[DFT-r2SCAN] BaReO4Br [Pmn21]: ΔH_f = -2.30 eV/atom
[DFT-r2SCAN] HfCuSi2 [P4/nmm]: ΔH_f = -0.47 eV/atom
[r²SCAN+U+rVV10] AgCoBr3 [R3c]: maximum on-site magnetic moment = 2.64 μB, magnetisation μ_0M = 0.00 T, lowest energy among non-FM spin configurations, referenced to FM = -46 meV per magnetic atom
[r²SCAN+rVV10] Tl2PbHgF6 [R3]: computed band-gap energy = 2.96 eV
[DFT-PBE] CsLuS2 [P63/mmc]: computed band-gap energy = 2.19 eV
[r²SCAN+rVV10] Rb2Te [Fddd]: magnetic moment = 0.00 μB/atom
[DFT-r2SCAN] LaTiNbO6 [C2]: bulk modulus = 128 GPa
[DFT-r2SCAN] TlAgSe [Pnma]: crystallographic density D_x = 8.74 g/cm^3, E_hull (compound itself excluded from the hull) = -12 meV atom⁻¹, cohesive energy E_c = 2.81 eV/atom; vs expt.: density 8.93 g/cm³ (TiNiSi type, X-ray diffraction)
[DFT-r2SCAN] Mg2CoNi3 [P63/mmc], NSP calculation: crystallographic density D_x = 6.21 g/cm^3, cohesive energy E_c = 3.73 eV/atom, DOS(E_F) = 1.441 per eV per atom
[DFT-r2SCAN] EuTaW4B4 [P4/m]: ΔH_f = 0.03 eV/atom
[DFT-r2SCAN] PdAu [Pm-3m]: shear modulus μ = 33 GPa, tensile modulus = 93 GPa
[r²SCAN+rVV10] Hf2PTe2 [P-3m1]: magnetic moment = 0.00 μB/atom